DFT results

an isolated P⁰–Br⁰ atom pair (lowest potential curve found, separated-atom asymptote set to zero) was studied in scalar-relativistic r2SCAN (remark: not checked against measurements), where its two-body interaction energy at 1.1 Å separation equals 66.08 eV, its two-body interaction energy at 1.2 Å separation equals 42.68 eV, its two-body interaction energy at 1.3 Å separation equals 26.54 eV, its two-body interaction energy at 1.4 Å separation equals 15.66 eV, its two-body interaction energy at 1.5 Å separation equals 8.448 eV and its two-body interaction energy at 1.6 Å separation equals 3.755 eV.

Within scalar-relativistic MP2, an isolated Cs⁰–Au⁰ atom pair (lowest potential curve found, separated-atom asymptote set to zero) (remark: not checked against measurements; less sure, as one determinant describes the pair poorly) is found to have a two-body interaction energy at 0.8 Å separation of 912.5 eV.

an isolated Cl⁰–Ag⁰ atom pair (lowest potential curve found, separated-atom asymptote set to zero) was studied in scalar-relativistic LDA (remark: not checked against measurements), where its two-body interaction energy at 2 Å separation equals -3.356 eV.

an isolated Cu⁰–Ta⁰ atom pair (lowest potential curve found, separated-atom asymptote set to zero) was studied in scalar-relativistic r2SCAN (remark: not checked against measurements), where its two-body interaction energy at 0.8 Å separation equals 407.2 eV and its two-body interaction energy at 0.9 Å separation equals 237.6 eV.

Within scalar-relativistic CCSD(T), an isolated Na⁰–Ba⁰ atom pair (lowest potential curve found, separated-atom asymptote set to zero) (remark: not checked against measurements; less sure, as one determinant describes the pair poorly) is found to have a two-body interaction energy at 2 Å separation of 5.049 eV, a two-body interaction energy at 2.2 Å separation of 3.125 eV, a two-body interaction energy at 2.4 Å separation of 2.059 eV and a two-body interaction energy at 2.6 Å separation of 1.416 eV.

an isolated pair of neutral Li and Hf atoms (lowest electronic state found, relative to the separate atoms) was studied in scalar-relativistic MP2 (remark: not checked against measurements; lacks spin-orbit coupling, which matters here), where its two-body interaction energy at 2.2 Å separation equals 0.393 eV.

Within scalar-relativistic MP2, an isolated Mn⁰–Ni⁰ atom pair (lowest potential curve found, separated-atom asymptote set to zero) (remark: not checked against measurements) is found to have a two-body interaction energy at 0.7 Å separation of 320.7 eV, a two-body interaction energy at 0.8 Å separation of 185.8 eV, a two-body interaction energy at 0.9 Å separation of 108.9 eV, a two-body interaction energy at 1 Å separation of 62.86 eV, a two-body interaction energy at 1.5 Å separation of 4.154 eV and a two-body interaction energy at 2 Å separation of -0.529 eV.

Within scalar-relativistic ωB97M-V, an isolated Mg⁰–La⁰ atom pair (lowest potential curve found, separated-atom asymptote set to zero) (remark: not checked against measurements) is found to have a two-body interaction energy at 1.2 Å separation of 63.61 eV, a two-body interaction energy at 1.3 Å separation of 46.37 eV, a two-body interaction energy at 1.4 Å separation of 33.25 eV, a two-body interaction energy at 1.5 Å separation of 23.73 eV, a two-body interaction energy at 1.6 Å separation of 16.83 eV and a two-body interaction energy at 1.8 Å separation of 8.690 eV.

an isolated Ar⁰–La⁰ atom pair (lowest potential curve found, separated-atom asymptote set to zero) was studied in scalar-relativistic r2SCAN (remark: not checked against measurements; r2SCAN's free La atom has a configuration that isn't the lowest in CCSD(T)), where its two-body interaction energy at 1.6 Å separation equals 21.00 eV, its two-body interaction energy at 1.8 Å separation equals 10.77 eV, its two-body interaction energy at 2 Å separation equals 5.513 eV, its two-body interaction energy at 2.2 Å separation equals 2.763 eV, its two-body interaction energy at 2.4 Å separation equals 1.297 eV and its two-body interaction energy at 2.6 Å separation equals 0.593 eV.

an isolated pair of neutral F and Mn atoms (lowest electronic state found, relative to the separate atoms) was studied in scalar-relativistic PBE0 (remark: not checked against measurements), where its two-body interaction energy at 0.4 Å separation equals 931.8 eV, its two-body interaction energy at 0.45 Å separation equals 652.4 eV, its two-body interaction energy at 0.5 Å separation equals 460.0 eV, its two-body interaction energy at 0.6 Å separation equals 239.4 eV, its two-body interaction energy at 0.7 Å separation equals 133.4 eV and its two-body interaction energy at 0.8 Å separation equals 79.12 eV.

an isolated pair of neutral Ti and Ge atoms (lowest electronic state found, relative to the separate atoms) was studied in scalar-relativistic ωB97M-V (remark: not checked against measurements), where its two-body interaction energy at 0.25 Å separation equals 7670.6 eV, its two-body interaction energy at 0.3 Å separation equals 4974.4 eV, its two-body interaction energy at 0.35 Å separation equals 3413.8 eV, its two-body interaction energy at 0.4 Å separation equals 2440.5 eV, its two-body interaction energy at 0.45 Å separation equals 1713.3 eV and its two-body interaction energy at 0.5 Å separation equals 1216.0 eV.

an isolated Mo⁰–Ag⁰ atom pair (lowest potential curve found, separated-atom asymptote set to zero) was studied in scalar-relativistic Hartree-Fock (remark: not checked against measurements), where its two-body interaction energy at 0.3 Å separation equals 11556.1 eV, its two-body interaction energy at 0.35 Å separation equals 7958.2 eV, its two-body interaction energy at 0.4 Å separation equals 5482.3 eV, its two-body interaction energy at 0.45 Å separation equals 3888.0 eV, its two-body interaction energy at 0.5 Å separation equals 2853.3 eV and its two-body interaction energy at 0.6 Å separation equals 1639.1 eV.

Within scalar-relativistic CCSD(T), an isolated Cr⁰–Ta⁰ atom pair (lowest potential curve found, separated-atom asymptote set to zero) (remark: not checked against measurements; lacks spin-orbit coupling, which matters here; less sure, as one determinant describes the pair poorly) is found to have a two-body interaction energy at 1.4 Å separation of 10.10 eV, a two-body interaction energy at 1.5 Å separation of 4.218 eV, a two-body interaction energy at 1.6 Å separation of 1.293 eV, a two-body interaction energy at 1.8 Å separation of -0.985 eV and a two-body interaction energy at 2 Å separation of -1.373 eV.

an isolated Ca⁰–La⁰ atom pair (lowest potential curve found, separated-atom asymptote set to zero) was studied in scalar-relativistic Hartree-Fock (remark: not checked against measurements), where its two-body interaction energy at 1.2 Å separation equals 90.17 eV, its two-body interaction energy at 1.3 Å separation equals 63.94 eV, its two-body interaction energy at 1.4 Å separation equals 46.43 eV, its two-body interaction energy at 1.5 Å separation equals 34.28 eV, its two-body interaction energy at 1.6 Å separation equals 25.29 eV and its two-body interaction energy at 1.8 Å separation equals 13.69 eV.

an isolated H⁰–Mo⁰ atom pair (lowest potential curve found, separated-atom asymptote set to zero) was studied in scalar-relativistic ωB97M-V (remark: not checked against measurements), where its two-body interaction energy at 0.05 Å separation equals 8004.5 eV, its two-body interaction energy at 0.07 Å separation equals 5010.8 eV, its two-body interaction energy at 0.1 Å separation equals 2933.9 eV, its two-body interaction energy at 0.125 Å separation equals 2036.2 eV, its two-body interaction energy at 0.15 Å separation equals 1477.9 eV and its two-body interaction energy at 0.2 Å separation equals 861.1 eV.

Within scalar-relativistic LDA, an isolated F⁰–Ru⁰ atom pair (lowest potential curve found, separated-atom asymptote set to zero) (remark: not checked against measurements) is found to have a two-body interaction energy at 1.1 Å separation of 24.42 eV, a two-body interaction energy at 1.2 Å separation of 12.20 eV, a two-body interaction energy at 1.3 Å separation of 4.274 eV, a two-body interaction energy at 1.4 Å separation of -0.496 eV, a two-body interaction energy at 1.5 Å separation of -3.212 eV and a two-body interaction energy at 1.6 Å separation of -4.637 eV.

Within scalar-relativistic LDA, an isolated pair of neutral Se and Ag atoms (lowest electronic state found, relative to the separate atoms) (remark: not checked against measurements) is found to have a two-body interaction energy at 1.3 Å separation of 40.67 eV, a two-body interaction energy at 1.4 Å separation of 24.68 eV, a two-body interaction energy at 1.5 Å separation of 14.44 eV, a two-body interaction energy at 1.6 Å separation of 7.829 eV, a two-body interaction energy at 1.8 Å separation of 0.817 eV and a two-body interaction energy at 2 Å separation of -1.942 eV.

an isolated F⁰–Ba⁰ atom pair (lowest potential curve found, separated-atom asymptote set to zero) was studied in scalar-relativistic PBE0 (remark: not checked against measurements), where its two-body interaction energy at 0.2 Å separation equals 8939.8 eV, its two-body interaction energy at 0.25 Å separation equals 5500.1 eV, its two-body interaction energy at 0.3 Å separation equals 3642.3 eV, its two-body interaction energy at 0.35 Å separation equals 2537.1 eV, its two-body interaction energy at 0.4 Å separation equals 1803.5 eV and its two-body interaction energy at 0.45 Å separation equals 1301.1 eV.

an isolated pair of neutral Li and Re atoms (lowest electronic state found, relative to the separate atoms) was studied in scalar-relativistic ωB97M-V (remark: not checked against measurements; lacks spin-orbit coupling, which matters here), where its two-body interaction energy at 0.7 Å separation equals 123.1 eV, its two-body interaction energy at 0.8 Å separation equals 75.15 eV, its two-body interaction energy at 0.9 Å separation equals 46.44 eV, its two-body interaction energy at 1 Å separation equals 28.98 eV, its two-body interaction energy at 1.1 Å separation equals 18.42 eV and its two-body interaction energy at 1.2 Å separation equals 12.09 eV.

Within scalar-relativistic Hartree-Fock, an isolated Na⁰–K⁰ atom pair (lowest potential curve found, separated-atom asymptote set to zero) (remark: not checked against measurements) is found to have a two-body interaction energy at 2.6 Å separation of 0.772 eV and a two-body interaction energy at 2.8 Å separation of 0.485 eV.

Within scalar-relativistic MP2, an isolated Ti⁰–Ta⁰ atom pair (lowest potential curve found, separated-atom asymptote set to zero) (remark: not checked against measurements; lacks spin-orbit coupling, which matters here; less sure, as one determinant describes the pair poorly) is found to have a two-body interaction energy at 2 Å separation of -3.229 eV.

Within scalar-relativistic MP2, an isolated Na⁰–Mo⁰ atom pair (lowest potential curve found, separated-atom asymptote set to zero) (remark: not checked against measurements; less sure, as one determinant describes the pair poorly) is found to have a two-body interaction energy at 1.8 Å separation of 4.339 eV, a two-body interaction energy at 2 Å separation of 2.054 eV, a two-body interaction energy at 2.2 Å separation of 0.812 eV, a two-body interaction energy at 2.4 Å separation of 0.121 eV and a two-body interaction energy at 2.6 Å separation of -0.247 eV.

Within scalar-relativistic CCSD(T), an isolated pair of neutral K and Lu atoms (lowest electronic state found, relative to the separate atoms) (remark: not checked against measurements) is found to have a two-body interaction energy at 1 Å separation of 142.1 eV, a two-body interaction energy at 1.1 Å separation of 94.41 eV, a two-body interaction energy at 1.2 Å separation of 64.46 eV, a two-body interaction energy at 1.3 Å separation of 45.17 eV, a two-body interaction energy at 1.4 Å separation of 32.19 eV and a two-body interaction energy at 1.5 Å separation of 23.07 eV.

an isolated Ar⁰–Br⁰ atom pair (lowest potential curve found, separated-atom asymptote set to zero) was studied in scalar-relativistic MP2 (remark: not checked against measurements), where its two-body interaction energy at 1.5 Å separation equals 18.82 eV, its two-body interaction energy at 1.6 Å separation equals 13.57 eV, its two-body interaction energy at 1.8 Å separation equals 6.890 eV, its two-body interaction energy at 2 Å separation equals 3.421 eV, its two-body interaction energy at 2.2 Å separation equals 1.655 eV and its two-body interaction energy at 2.4 Å separation equals 0.775 eV.